[r²SCAN+rVV10] Rb3PaSe4 [Cmmm]: distance to the next valence band = 0.31 eV
[r²SCAN] NH6PO4 [I-42d, No. 122]: distance to the next valence band = 0.00 eV
[r²SCAN] CaYCuS3 [Cmcm, No. 63]: distance to the next valence band = 0.00 eV
[r²SCAN] LiY2AgS4 [P2/m, No. 10]: distance to the next valence band = 0.21 eV
[r²SCAN+rVV10] Rb3As2Br9 [P-3m1, No. 164]: distance to the next valence band = 0.58 eV
[r²SCAN+rVV10] C8H16Cu4I4S4 [P4/n]: distance to the next valence band = 0.00 eV
[r²SCAN+rVV10] Ba3CaSe4 [P4/mmm, No. 123]: distance to the next valence band = 0.00 eV
[r²SCAN+rVV10] NaLuTe2 [P-3m1, No. 164]: distance to the next valence band = 0.00 eV
[r²SCAN] Li2BaS2 [I4/mmm, No. 139]: distance to the next valence band = 0.22 eV
[r²SCAN] BaMg5As4 [P-3m1, No. 164]: distance to the next valence band = 0.17 eV
[r²SCAN] MgB2S4O16 [C2/c, No. 15]: distance to the next valence band = 0.00 eV
[r²SCAN+rVV10] Cs2KBi [P63/mmc, No. 194]: distance to the next valence band = 0.00 eV
[r²SCAN+rVV10] C14H12O2Se [C2/c]: distance to the next valence band = 0.00 eV
[r²SCAN+rVV10] Ca(AsF6)2 [P-4m2, No. 115]: distance to the next valence band = 0.00 eV
[r²SCAN+rVV10] FrLiCu2Cl4 [I222]: distance to the next valence band = 0.69 eV
[r²SCAN] TbMo2SbO9 [C2/c, No. 15]: distance to the next valence band = 0.00 eV
[r²SCAN] Ca2InGaO5 [Cmc21]: distance to the next valence band = 0.07 eV
[r²SCAN+rVV10] C4H8F2O6Pb2S2 [C2/c, No. 15]: distance to the next valence band = 0.00 eV
[r²SCAN] Cs3P6N11 [P4132, No. 213]: distance to the next valence band = 0.17 eV
[r²SCAN+rVV10] TeSe2 [C2]: distance to the next valence band = 0.03 eV
[r²SCAN+rVV10] Rb2NaBi [P63/mmc, No. 194]: distance to the next valence band = 0.00 eV
[r²SCAN+rVV10] C12H16ClN3O2S [P-1, No. 2]: distance to the next valence band = 0.08 eV
[r²SCAN] MgZnO2 [R-3m, No. 166]: distance to the next valence band = 0.00 eV
[r²SCAN+rVV10] C14H4O6 [P21/c, No. 14]: distance to the next valence band = 0.00 eV
[r²SCAN] CaBi2O5 [Pbca, No. 61]: distance to the next valence band = 0.00 eV
[r²SCAN] K2ZnSiO4 [Pca21, No. 29]: distance to the next valence band = 0.00 eV
[r²SCAN+rVV10] zinc-blende CdTe: distance to the next valence band = 0.00 eV
[r²SCAN] Na2Th(PO4)2 [C2/c]: distance to the next valence band = 0.00 eV
[r²SCAN] FrAl5S8 [C2/m, No. 12]: distance to the next valence band = 0.04 eV
[r²SCAN] BaNb2F12 [P1, No. 1]: distance to the next valence band = 0.02 eV
[r²SCAN+rVV10] InF [P63/m]: distance to the next valence band = 0.93 eV
[r²SCAN+rVV10] CsTlAgCl3 [P21/m]: distance to the next valence band = 0.07 eV